Hf2CrAuC (space group P4/mmm), 4 GPa | r²SCAN+SOC | calculated VBM–CBM gap: 0.0 eV
LaAuInGe2 (space group I-4m2) | r²SCAN+D3(BJ)-ATM | calculated VBM–CBM gap: 0.0 eV
ScPt2Zn (space group Fmmm) | HSE06 hybrid DFT | calculated VBM–CBM gap: 0.0 eV
SnSiO4 (space group Cmmm), at 5 GPa | evGW@r²SCAN | calculated VBM–CBM gap: 5.7 eV
RbBeAs (space group P-6m2) | DFT (PBEsol) | calculated VBM–CBM gap: 0.8 eV
GeSbTe3 (space group P2_1/m) | HSE06 hybrid DFT | calculated VBM–CBM gap: 0.0 eV
1T-SnS2, sheared by +2.4% between the [0001] and [11-20] axes | DFT-LDA | calculated VBM–CBM gap: 1.2 eV [expt.: unstrained SnS2 (CdI2 type, P-3m1): band gap 2.21 eV (indirect, optical absorption)]
In8SnPb (space group C2/m), -1.6% biaxial strain in the (010) plane | HSE06 hybrid DFT | calculated VBM–CBM gap: 0.0 eV
La2ScZn (space group P4mm) | N12 | calculated VBM–CBM gap: 0.0 eV
Fe3MoAl2 (space group P3m1) | HSE06 hybrid DFT | calculated VBM–CBM gap: 0.0 eV
SnSb2S2Te2 (space group R3m), uniaxially strained by +0.8% along [1-100] | HSE06 hybrid DFT | calculated VBM–CBM gap: 0.2 eV
Mn2IrGe (space group P4/mmm) | DFT (PBEsol) | calculated VBM–CBM gap: 0.0 eV
InB3N4 (space group Cm), (001) in-plane biaxial strain of +1% | evGW@r²SCAN | calculated VBM–CBM gap: 2.1 eV
In2Se (space group P-3m1), (11-20) in-plane biaxial strain of -1.5% | HSEsol | calculated VBM–CBM gap: 0.0 eV
Li2CaOTe (space group P4/mmm), on the lattice of Li2CaOSe | r²SCAN+D4 | calculated VBM–CBM gap: 1.9 eV
RbK3Zn2As2H2 (space group Pm), -1.2% uniaxial strain along [001] | DFT-LDA | calculated VBM–CBM gap: 1.6 eV
Sr2HfO4 (space group Pbam) | HSE06 hybrid DFT | calculated VBM–CBM gap: 5.0 eV
KNa2CdH5 (space group Immm), keeping the KNa2MgH5 lattice | PBE0-1/3 | calculated VBM–CBM gap: 3.1 eV
TiTa2C2 (space group Immm), keeping the HfTa2C2 lattice | HSEsol | calculated VBM–CBM gap: 0.0 eV
TaWNb2C4 (space group Pmm2), on the lattice of TaWMo2C4 | HSE06 hybrid DFT | calculated VBM–CBM gap: 0.0 eV
Sr2OTe (space group P4/nmm), keeping the Ba2OTe lattice | revPBE0 | calculated VBM–CBM gap: 3.6 eV
Al3GaP2Sb2 (space group Pm) | DD-RSH-CAM | calculated VBM–CBM gap: 1.4 eV
Hf2N2S (space group Immm) | TASK | calculated VBM–CBM gap: 3.0 eV
Sc2Ru2Al (space group Immm), keeping the Sc2Co2Al lattice | DFT (PBEsol) | calculated VBM–CBM gap: 0.0 eV